Computed values

Q: What does r²SCAN give for MoB2 (P63/mmc)?
A: The electrons per atom (filled shells, Mo 4d) is 5.1, the band centre from the Fermi level (filled shells, Mo 4d) is -3.90 eV, the electrons per atom (filled shells, B 2p) is 2.4 and the band centre from the Fermi level (filled shells, B 2p) is -5.66 eV.

Task: estimate the r2SCAN+rVV10 result for hexagonal LaPtSb (lanthanum platinum antimonide) (P6_3/mmc, No. 194).
Answer: electrons per atom (filled shells, Sb 5s) 1.5, band centre from the Fermi level (filled shells, Sb 5s) -10.13 eV, electrons per atom (filled shells, Sb 5p) 3.6 and band centre from the Fermi level (filled shells, Sb 5p) -3.30 eV

Task: estimate the r²SCAN result for rhombohedral YBO3 (R-3c, No. 167).
Answer: electrons per atom (filled shells, Y 4d) 1.1, band centre from the valence band top (filled shells, Y 4d) -3.01 eV, electrons per atom (filled shells, B 2p) 1.0, band centre from the valence band top (filled shells, B 2p) -4.19 eV, electrons per atom (filled shells, O 2p) 4.9 and band centre from the valence band top (filled shells, O 2p) -2.48 eV

Task: estimate the r2SCAN+rVV10 result for Sb4Te3 (R-3m).
Answer: electrons per atom (filled shells, Te 5p) 4.2 and band centre from the Fermi level (filled shells, Te 5p) -3.27 eV

Q: What does r²SCAN give for CeMnAl2 (Cmcm)?
A: The electrons per atom (filled shells, Ce 5d) is 2.7, the band centre from the Fermi level (filled shells, Ce 5d) is -2.83 eV, the electrons per atom (filled shells, Ce 4f) is 1.2, the band centre from the Fermi level (filled shells, Ce 4f) is -1.24 eV, the electrons per atom (filled shells, Mn 3d) is 6.0 and the band centre from the Fermi level (filled shells, Mn 3d) is -1.96 eV.

Task: estimate the r²SCAN result for La2Ni6GaSi (C2/m).
Answer: electrons per atom (filled shells, La 5d) 2.2, band centre from the Fermi level (filled shells, La 5d) -2.67 eV, electrons per atom (filled shells, La 4f) 0.2, band centre from the Fermi level (filled shells, La 4f) -1.83 eV, electrons per atom (filled shells, Ni 3d) 8.9 and band centre from the Fermi level (filled shells, Ni 3d) -2.03 eV

Q: What does r²SCAN give for orthorhombic intermetallic La2NiGa3 (Fmmm, No. 69)?
A: The electrons per atom (filled shells, Ga 4s) is 1.1, the band centre from the Fermi level (filled shells, Ga 4s) is -6.31 eV, the electrons per atom (filled shells, Ga 4p) is 2.2 and the band centre from the Fermi level (filled shells, Ga 4p) is -2.04 eV.

Q: What does r²SCAN give for tetragonal intermetallic Mg4Zn5 (I4/mmm, No. 139)?
A: The electrons per atom (filled shells, Zn 3d) is 10 and the band centre from the Fermi level (filled shells, Zn 3d) is -7.67 eV.

Q: What does r2SCAN+rVV10 give for CaAgBi (Pnma)?
A: The electrons per atom (filled shells, Ag 4d) is 9.9, the band centre from the Fermi level (filled shells, Ag 4d) is -5.37 eV, the electrons per atom (filled shells, Bi 6s) is 1.8, the band centre from the Fermi level (filled shells, Bi 6s) is -11.55 eV, the electrons per atom (filled shells, Bi 6p) is 4.6 and the band centre from the Fermi level (filled shells, Bi 6p) is -2.81 eV.

Task: estimate the r2SCAN+rVV10 result for K2ZnSn2Se6 (P4/ncc).
Answer: electrons per atom (filled shells, K 3p) 6.0, band centre from the valence band top (filled shells, K 3p) -12.94 eV, electrons per atom (filled shells, Zn 3d) 10, band centre from the valence band top (filled shells, Zn 3d) -5.89 eV, electrons per atom (filled shells, Sn 5s) 1.3 and band centre from the valence band top (filled shells, Sn 5s) -7.62 eV

Q: What does r²SCAN give for tetragonal Y2RuAuC (yttrium ruthenium gold carbide) (P4/mmm, No. 123)?
A: The electrons per atom (filled shells, Y 4d) is 2.0, the band centre from the Fermi level (filled shells, Y 4d) is -2.56 eV, the electrons per atom (filled shells, Ru 4d) is 7.2, the band centre from the Fermi level (filled shells, Ru 4d) is -2.35 eV, the electrons per atom (filled shells, Au 5d) is 9.6 and the band centre from the Fermi level (filled shells, Au 5d) is -4.63 eV.

Task: estimate the r²SCAN result for tetragonal intermetallic Ca2PdGa3Al4 (P-4m2, No. 115).
Answer: electrons per atom (filled shells, Pd 4d) 9.4, band centre from the Fermi level (filled shells, Pd 4d) -3.57 eV, electrons per atom (filled shells, Ga 4s) 1.1, band centre from the Fermi level (filled shells, Ga 4s) -6.99 eV, electrons per atom (filled shells, Ga 4p) 2.6 and band centre from the Fermi level (filled shells, Ga 4p) -3.10 eV

Q: What does r²SCAN give for Er2ZrS5 (Pnma)?
A: The electrons per atom (filled shells, Er 5d) is 1.8, the electrons per atom (filled shells, Zr 4d) is 2.6, the electrons per atom (filled shells, S 3p) is 4.7 and the band centre from the valence band top (filled shells, S 3p) is -2.58 eV.

Q: What does r²SCAN give for tetragonal Ba2CdZnAs2F2 (P-4m2, No. 115)?
A: The electrons per atom (filled shells, Ba 5p) is 6.0, the band centre from the valence band top (filled shells, Ba 5p) is -13.15 eV, the electrons per atom (filled shells, Cd 4d) is 10, the band centre from the valence band top (filled shells, Cd 4d) is -8.78 eV, the electrons per atom (filled shells, Zn 3d) is 10 and the band centre from the valence band top (filled shells, Zn 3d) is -7.13 eV.

Q: What does r²SCAN give for monoclinic RbNiVS3 (rubidium nickel vanadium sulfide) (P2_1/m, No. 11)?
A: The electrons per atom (filled shells, S 3p) is 4.8 and the band centre from the Fermi level (filled shells, S 3p) is -3.37 eV.

Q: What does r²SCAN give for monoclinic intermetallic La2Mg3Zn2 (C2/m, No. 12)?
A: The electrons per atom (filled shells, La 5d) is 2.9, the band centre from the Fermi level (filled shells, La 5d) is -1.44 eV, the electrons per atom (filled shells, La 4f) is 0.1, the band centre from the Fermi level (filled shells, La 4f) is -0.90 eV, the electrons per atom (filled shells, Zn 3d) is 9.9 and the band centre from the Fermi level (filled shells, Zn 3d) is -7.35 eV.

Q: What does r²SCAN give for trigonal Ca3Pd9AuB2 (calcium palladium gold boride) (P-3m1, No. 164)?
A: The electrons per atom (filled shells, Pd 4d) is 9.4, the band centre from the Fermi level (filled shells, Pd 4d) is -2.96 eV, the electrons per atom (filled shells, Au 5d) is 9.7, the band centre from the Fermi level (filled shells, Au 5d) is -4.37 eV, the electrons per atom (filled shells, B 2p) is 2.4 and the band centre from the Fermi level (filled shells, B 2p) is -4.64 eV.

Task: estimate the r²SCAN result for orthorhombic intermetallic Y2NiIr2 (Immm, No. 71).
Answer: electrons per atom (filled shells, Y 4d) 2.0, band centre from the Fermi level (filled shells, Y 4d) -2.79 eV, electrons per atom (filled shells, Ni 3d) 8.8, band centre from the Fermi level (filled shells, Ni 3d) -1.66 eV, electrons per atom (filled shells, Ir 5d) 8.1 and band centre from the Fermi level (filled shells, Ir 5d) -2.81 eV

Q: What does r²SCAN give for tetragonal LaPt3P (lanthanum platinum phosphide) (I4mm, No. 107)?
A: The electrons per atom (filled shells, La 5d) is 2.1, the band centre from the Fermi level (filled shells, La 5d) is -3.39 eV, the electrons per atom (filled shells, La 4f) is 0.2, the band centre from the Fermi level (filled shells, La 4f) is -2.46 eV, the electrons per atom (filled shells, Pt 5d) is 8.8 and the band centre from the Fermi level (filled shells, Pt 5d) is -3.76 eV.

Task: estimate the r²SCAN result for NbPd14Ag (P4/mmm).
Answer: electrons per atom (filled shells, Nb 4d) 3.8, band centre from the Fermi level (filled shells, Nb 4d) -3.37 eV, electrons per atom (filled shells, Pd 4d) 9.3, band centre from the Fermi level (filled shells, Pd 4d) -2.58 eV, electrons per atom (filled shells, Ag 4d) 9.8 and band centre from the Fermi level (filled shells, Ag 4d) -4.37 eV

Q: What does r2SCAN+rVV10 give for cubic RbTaBr6 (rubidium tantalum bromide) (F-43m, No. 216)?
A: The electrons per atom (filled shells, Rb 4p) is 6.0, the band centre from the valence band top (filled shells, Rb 4p) is -9.52 eV, the electrons per atom (filled shells, Ta 5d) is 3.4, the electrons per atom (filled shells, Br 4p) is 5.3 and the band centre from the valence band top (filled shells, Br 4p) is -1.71 eV.

Q: What does r²SCAN give for monoclinic LaVN2 (lanthanum vanadium nitride) (C2, No. 5)?
A: The electrons per atom (filled shells, La 5d) is 1.5, the band centre from the Fermi level (filled shells, La 5d) is -3.69 eV, the electrons per atom (filled shells, La 4f) is 0.2, the band centre from the Fermi level (filled shells, La 4f) is -2.83 eV, the electrons per atom (filled shells, V 3d) is 3.3 and the band centre from the Fermi level (filled shells, V 3d) is -3.47 eV.

Task: estimate the r²SCAN result for rhombohedral La6O8Se (R-3, No. 148).
Answer: electrons per atom (filled shells, La 5d) 1.2, band centre from the valence band top (filled shells, La 5d) -2.02 eV, electrons per atom (filled shells, La 4f) 0.2, band centre from the valence band top (filled shells, La 4f) -1.18 eV, electrons per atom (filled shells, O 2p) 4.8 and band centre from the valence band top (filled shells, O 2p) -1.55 eV

Q: What does r²SCAN give for tetragonal intermetallic FeNi4Cu3 (I4/mmm, No. 139)?
A: The electrons per atom (filled shells, Fe 3d) is 6.6, the band centre from the Fermi level (filled shells, Fe 3d) is -3.53 eV, the electrons per atom (filled shells, Ni 3d) is 8.9, the band centre from the Fermi level (filled shells, Ni 3d) is -1.83 eV, the electrons per atom (filled shells, Cu 3d) is 9.7 and the band centre from the Fermi level (filled shells, Cu 3d) is -3.05 eV.

Task: estimate the r2SCAN+U result for monoclinic Fr2NaVF6 (francium sodium vanadium fluoride) (C2/m, No. 12).
Answer: electrons per atom (filled shells, V 3d) 2.9, band centre from the valence band top (filled shells, V 3d) -2.34 eV, electrons per atom (filled shells, F 2p) 5.7 and band centre from the valence band top (filled shells, F 2p) -4.41 eV

Q: What does r2SCAN+rVV10 give for rhombohedral ordered ZnTe0.25Se0.75 (R3m, No. 160)?
A: The electrons per atom (filled shells, Zn 3d) is 10, the band centre from the valence band top (filled shells, Zn 3d) is -7.17 eV, the electrons per atom (filled shells, Te 5s) is 1.9, the band centre from the valence band top (filled shells, Te 5s) is -11.38 eV, the electrons per atom (filled shells, Te 5p) is 5.1 and the band centre from the valence band top (filled shells, Te 5p) is -2.65 eV.

Q: What does r²SCAN give for tetragonal intermetallic Mg2ZrZn (P4mm, No. 99)?
A: The electrons per atom (filled shells, Zr 4d) is 3.6, the band centre from the Fermi level (filled shells, Zr 4d) is -1.33 eV, the electrons per atom (filled shells, Zn 3d) is 10 and the band centre from the Fermi level (filled shells, Zn 3d) is -7.40 eV.

Q: What does r²SCAN give for tetragonal intermetallic CaLaSn (I4/mmm, No. 139)?
A: The electrons per atom (filled shells, La 5d) is 2.0, the band centre from the Fermi level (filled shells, La 5d) is -1.40 eV, the electrons per atom (filled shells, La 4f) is 0.1, the band centre from the Fermi level (filled shells, La 4f) is -1.01 eV, the electrons per atom (filled shells, Sn 5s) is 1.5 and the band centre from the Fermi level (filled shells, Sn 5s) is -6.86 eV.

Task: estimate the r²SCAN result for tetragonal Zr10MnSb5 (zirconium manganese antimonide) (I422, No. 97).
Answer: electrons per atom (filled shells, Zr 4d) 3.2, band centre from the Fermi level (filled shells, Zr 4d) -1.73 eV, electrons per atom (filled shells, Mn 3d) 5.5, band centre from the Fermi level (filled shells, Mn 3d) -2.84 eV, electrons per atom (filled shells, Sb 5s) 1.5 and band centre from the Fermi level (filled shells, Sb 5s) -10.32 eV

Task: estimate the r²SCAN result for rhombohedral Y2AsSe (R-3m, No. 166).
Answer: electrons per atom (filled shells, Y 4d) 2.0, electrons per atom (filled shells, As 4s) 1.5, band centre from the Fermi level (filled shells, As 4s) -11.53 eV, electrons per atom (filled shells, As 4p) 4.0, band centre from the Fermi level (filled shells, As 4p) -3.39 eV and electrons per atom (filled shells, Se 4p) 4.7

Task: estimate the r²SCAN result for Ca2Ir3AuGe4 (P-4m2).
Answer: electrons per atom (filled shells, Ir 5d) 8.2, band centre from the Fermi level (filled shells, Ir 5d) -2.97 eV, electrons per atom (filled shells, Au 5d) 9.6, band centre from the Fermi level (filled shells, Au 5d) -5.67 eV, electrons per atom (filled shells, Ge 4s) 1.5 and band centre from the Fermi level (filled shells, Ge 4s) -9.41 eV

Task: estimate the r2SCAN+rVV10 result for monoclinic Ru(HF2)F3 (C2/c, No. 15).
Answer: electrons per atom (filled shells, Ru 4d) 5.6, band centre from the valence band top (filled shells, Ru 4d) -3.31 eV, electrons per atom (filled shells, H 1s) 0.3, band centre from the valence band top (filled shells, H 1s) -8.52 eV, electrons per atom (filled shells, F 2p) 5.5 and band centre from the valence band top (filled shells, F 2p) -4.45 eV